Simulation summary

With r2SCAN, we obtain for rhombohedral Nd1 O14 Pr3 Zr4 (space group R-3m) (remark: 4f levels left out) a calculated energy gap of 4.2 eV.